Crystal & Symmetry & Method & Lanthanum 5d density of states at the Fermi energy per eV per lanthanum atom & Lanthanum 4f density of states at the Fermi energy per eV per lanthanum atom & Palladium 4d density of states at the Fermi energy per eV per palladium atom & Indium 5s density of states at the Fermi energy per eV per indium atom & Indium 5p density of states at the Fermi energy per eV per indium atom & Silicon 3p density of states at the Fermi energy per eV per silicon atom \\
\hline
La2Pd3InSi4 & P-4m2, No. 115 & DFT-r2SCAN & 0.46 & 0.093 & 0.19 & 0.036 & 0.12 & 0.28 \\